Calculated properties

Task: estimate the ωB97M-V/SMD//B3LYP-D4 with no outer waters result for aqueous-phase [Mg(C₂H₄NO₂)(OH)(H₂O)₃] (octahedral, singlet, ligand bound by 1 amine N and 1 carboxyl O; ligand, in any protonation state: glycinate).
Answer: IAO partial charge of Mg 1.64 e, IAO charge of glycinate -0.87 e, mean net charge per inner-sphere water molecule in the intrinsic atomic orbital basis 0.02 e, IAO charge on the hydroxide ligand -0.84 e and most positive IAO partial charge among the hydrogen atoms 0.430 e